Computed values

At the r²SCAN+rVV10 level, KTl2UCl8 (P2/m) shows a net magnetization of 0.030 T.